Computed values

DFT (PBEsol) predicts that Zn₂Mg₂SiGeO₈ (Cm) (remark: doubtful) has a harmonic mean of the directional hole effective masses of 3.268 m₀.

r2SCAN meta-GGA predicts that PtS (F-43m) has a DOS within ~0.2 eV of EF of 0.862 states/eV per atom, a Fermi-surface average of vF of 6.255 10⁵ m/s and a relative energy vs. the P42/mmc polymorph of 519.0 meV atom⁻¹.

DFT-LDA gives Nb₂PbLi₂O₇ (I4/mmm) (remark: doubtful: it includes the strain energy of another functional's geometry) a ΔEf of -2.64 eV/atom.

r2SCAN+D3(BJ) gives CSe2 (Pbcn) a volume of 29.7 Å³/atom.

DFT (PBEsol) gives CrVNb₃N₅ (R3m) a ΔEf of -1.02 eV/atom.

GAM predicts that WZr₆ (R-3) has a DOS within ~0.2 eV of EF of 1.334 states/eV per atom.

DFT (PBEsol) gives Co₅Y₂P₂ (P4/mmm) (remark: without LO-TO splitting) a top zone-centre optical mode of 454 cm⁻¹.

HSE06 hybrid DFT predicts that PbCdSn2TeSe3 (C2) (remark: doubtful: it includes the strain energy of another functional's geometry) has an energy per atom referenced to the Pmmm atomic arrangement of -1.859 meV atom⁻¹.

r2SCAN meta-GGA gives AlFeO3 (R-3c) a largest local magnetic moment (spin contribution) of 4.196 Bohr magnetons and a median ħω of optical transitions of 5.922 eV.

r2SCAN meta-GGA predicts that AlAgY (C2/m) has a density ρ of 5.752 g/cc, a mean distance to the closest neighbouring atom of 2.786 Å, an a-axis length of 10.50 Å, a lattice constant b of 4.541 Å, a lattice parameter c of 7.217 Å and a conventional-cell β of 131.3 deg.

DFT (PBEsol) predicts that ordered Sc₂Te₀.₇₅Se₀.₂₅ (Amm2) has an a-axis length of 5.673 Å, a lattice constant b of 5.673 Å, a lattice parameter c of 15.77 Å, a density ρ of 5.376 g/cc and a mean distance to the closest neighbouring atom of 2.850 Å.

r2SCAN meta-GGA gives zircon-type VGdO₄ (+0.5% strain applied along the [110] axis) an electron effective mass m* of 1.09 m₀.